DFT results

formula & symmetry & case & functional & remark & result \\
\hline
Nb2Al3 & C2/m & (100) surface, 10.4 Å film & r2SCAN meta-GGA & - & N(E) within ~0.2 eV of EF 0.465 states/eV per atom \\
BiRu2O6(11-20) slab & P-31m & 10.4 Å film & mBEEF & doubtful: it includes the strain energy of another functional's geometry & surface energy γ 0.97 J/m² \\
rhombohedral perovskite GaLaO3 & - & Mo on the Ga site, 1 in 8 & r2SCAN meta-GGA & doubtful & max. atomic spin moment ms 1.776 μ_B \\
Pt5Ta(100) slab & Cmmm & 9.8 Å film & HSE12 & - & N(E) within ~0.2 eV of EF 0.489 states/eV per atom \\
ZnCd2MgTe4 & P1 & - & r2SCAN meta-GGA & - & lattice constant a 6.432 angstrom; b lattice parameter 7.866 angstrom; lattice parameter c 11.99 angstrom \\
MgCd3SeTe3 & P3m1 & - & HISS & - & theoretical lowest direct bandgap 1.722 eV; directional harmonic mean hole mass ⟨1/mh*⟩⁻¹ 0.343 m0 \\
Ag4CaSr3 & P4/mmm & In on the Ag site, 1 in 16 & HSE06 hybrid DFT & - & N(E) within ~0.4 eV of EF 0.603 states/eV per atom \\
HfZrIr2Sb2 & P-42m & - & DFT (PBEsol) & - & theoretical electronic band gap 0.00 eV \\
Hg4MgSe5(100) slab & I-4m2 & 6.5 Å film & DFT (PBEsol) & - & EA 4.57 eV \\
RbBS3(001) slab & P2_1/c & 5.6 Å film & r2SCAN meta-GGA & - & ionisation energy 4.93 eV \\
AuRhNb(110) slab & I4mm & 9.5 Å film & r2SCAN+SOC & - & theoretical electronic band gap 0.00 eV \\
NiZn2Ba3O6 & C2 & - & r2SCAN meta-GGA & - & ΔHf -2.15 eV/atom \\